When CaAuGaAl2 (I4mm, #107) is calculated with r2SCAN, the density of electronic states at ε_F is 0.31 per eV per atom.
We ran r2SCAN+U+rVV10 on MnSn2O2Br2 (C2/m, #12) and found that its net magnetic moment μ is 0.00 μB/atom.
We ran r2SCAN+rVV10 on Cs2GaBr5 (I4mm, #107) and found that its size of the Ga NMR quadrupolar coupling C_Q is 7.57 MHz and its highest zero-field quadrupole resonance frequency of the Ga nuclei is 3.78 MHz.
We ran r2SCAN on Ti2PtCu2AuZn2 (P-4m2, #115) and found that its enthalpy of formation is -0.41 eV/atom.
We ran r2SCAN on Y2Ni3Si5 (Ibam, #72) and found that its B_0 is 143 GPa.
When C10H7BrN2 (P2_1/c, #14) is calculated with r2SCAN+rVV10, the enthalpy of formation is 0.04 eV/atom.
We ran r2SCAN+rVV10 on Hg3HfTe2F6 (P-3m1, #164) and found that its Hg 5d orbital occupancy per atom is 9.9, its Hg 5d-band center vs. VBM (occupied states) is -5.40 eV, its Hf 5d orbital occupancy per atom is 1.5, its Hf 5d-band center vs. VBM (occupied states) is -3.48 eV, its Te 5s orbital occupancy per atom is 1.9 and its Te 5s-band center vs. VBM (occupied states) is -10.17 eV.
When C20H18Cl4N8Pd2 (P-1, #2) is calculated with r2SCAN+rVV10 shifted to the HSE06 gap, the n(0) is 1.81, the high-frequency dielectric constant is 3.29, the n(589 nm) is 1.86, the long-wavelength birefringence is 0.231, the birefringence Δn at 589 nm is 0.252 and the Abbe number is 28.